Computed values

r²SCAN gives AlCu2Mg6 (Immm) a volume of 19.0 Å³ per atom.